Calculated properties

- Si(111) surface with each topmost Si atom bonded to one H atom, etch step (*Si)3SiH + OH(g) → (*Si)3Si• + H2O(g) (OH• taking H), A_cell = 1.15 nm²: r²SCAN+rVV10 Δμ⊥ per cell (outward positive, post-step minus pre-step surface, any gas product gone) 0.00 e Å
- amorphous InGaZnO₄ with a surface OH density of 6.9 nm⁻², reaction O-H* + W(NtBu)2(NMe2)2 → O-W(NtBu)2(NMe2)* + HNMe2 (first ligand exchange), A_cell = 1.16 nm²: r²SCAN+rVV10 (remark: crowded by its periodic images; one patch of a glass that a learned potential made) surface-normal dipole of the simulation cell at the TS minus that of the surface before reaction (positive outwards) 0.16 e Å
- bare GaAs(110), etch step *GaBr + Br2(g) → *GaBr-Br + Br (on 1 As), where Br is shared with Ga (Br2 splitting its Br-Br bond; once the site has reacted with 1 Br2), 1.35 nm² cell: r²SCAN+rVV10 shift in the cell's outward dipole moment in the adsorbed-product state, referenced to the surface before the step 0.06 e Å
- adsorbate-free rutile SnO₂(110), etch step CH2F2(g) → CH2F (on 1 O and 1 Sn) + F (on 1 Sn) (CH2F2 breaking its C-F bond), A_cell = 1.29 nm²: r²SCAN+rVV10 (remark: sensitive to the slab's thickness) shift in the cell's outward dipole moment in the adsorbed-product state, referenced to the surface before the step 0.21 e Å
- Ge(111) surface with each topmost Ge atom bonded to one H atom, etch step (*Ge)Ge(OH)3 + H2O(g) → *GeH + Ge(OH)4(g) (H2O breaking the last Ge-Ge back bond; once the site has reacted with 2 H2O), A_cell = 1.25 nm²: r²SCAN+rVV10 out-of-plane dipole change per cell at the transition state (relative to the surface before reaction, positive outwards) 0.04 e Å, TS Hirshfeld charge (reacting O atom) -0.14 e, TS Hirshfeld charge (reacting H atom) 0.11 e
- hydroxylated α-cristobalite SiO₂(101) (single silanols, 4.9 OH/nm²), reaction O-H* + GeCl4 + MeNH2 → O-GeCl3* + MeNH2·HCl (first ligand exchange), A_cell = 1.63 nm²: r²SCAN+rVV10 μ_after − μ_before for the surface in this step (per cell, outward component, without any gaseous product) 0.15 e Å
- (100) surface of Si₀.₅Ge₀.₅ in the 2×1 reconstruction with one H at each end of every dimer, etch step (*Ge)2(*SiH)Ge• + CF4(g) → (*Ge)2(*SiH)GeF + CF3(g) (the dangling bond taking F from CF4), A_cell = 1.22 nm²: r²SCAN+rVV10 (remark: one random arrangement of the alloy) out-of-plane dipole change per cell at the transition state (relative to the surface before reaction, positive outwards) 0.03 e Å, TS Hirshfeld charge (reacting Ge atom) 0.10 e, TS Hirshfeld charge (reacting C atom) 0.32 e, TS Hirshfeld charge (reacting F atom) -0.20 e, Δμ⊥ per cell (outward positive, post-step minus pre-step surface, any gas product gone) -0.21 e Å
- β-Si3N4(0001) with 6.0 NH2 and 6.0 NH per nm², etch step (*N)SiF3 + H(g) → *N• + SiHF3(g) (H• breaking the last Si-N back bond, from the Si side; once the site has reacted with 2 HF), 1.50 nm² cell: r²SCAN+rVV10 (remark: the saddle covers only a later part of the step) out-of-plane dipole change per cell at the transition state (relative to the surface before reaction, positive outwards) -0.13 e Å
- hydroxylated hexagonal La2O3(0001), with 10.0 OH per nm², etch step *La + *OH + HCl(g) → *La-Cl + H2O(g) (HCl turning OH into H2O), A_cell = 1.20 nm²: r²SCAN+rVV10 (remark: the surface has many forms, and lower ones may exist; the surface is metastable, as it has a lower form) Δμ⊥ per cell (outward positive, post-step minus pre-step surface, any gas product gone) -0.21 e Å
- anatase TiO₂(101) fluorinated to 5.2 terminal plus 5.2 bridging F per nm², etch step *TiF2 + HF(g) → *TiF2-F + H (on 1 O) (HF splitting its H-F bond), A_cell = 1.16 nm²: r²SCAN+rVV10 shift in the cell's outward dipole moment in the adsorbed-product state, referenced to the surface before the step 0.00 e Å
- 4H-SiC(000-1) surface with each topmost C atom terminated by one H atom, etch step (*Si)3CH + F2(g) → (*Si)2CHF + *SiF (F2 breaking the C-Si back bond), A_cell = 0.98 nm²: r²SCAN+rVV10 (remark: on the hexagonally stacked one of this polytype's two terraces) Δμ⊥ per cell (outward positive, post-step minus pre-step surface, any gas product gone) -0.40 e Å
- otherwise H-covered diamond(110), reaction PH2* → PH* + H* (decomposition of an adsorbed fragment; the group's H moves to a surface C atom that is bonded to its site) at two bonded surface atoms (C-PH2 and bare C), 1.07 nm² cell: r²SCAN+rVV10 surface-normal dipole of the simulation cell at the TS minus that of the surface before reaction (positive outwards) -0.06 e Å, dipole change Δp along the outward normal, adsorbed products vs. surface before the step -0.03 e Å
- clean GaP(001)-2×4 with mixed dimers, reaction Si2H6(g) → SiH3* + SiH3* (dissociative adsorption; SiH3 goes to the Ga atom and SiH3 to the P atom) at the two atoms of one dimer (bare Ga and bare P), 2.36 nm² cell: r²SCAN+rVV10 (remark: the path's product lies well above the lowest) dipole change Δp along the outward normal, adsorbed products vs. surface before the step -0.25 e Å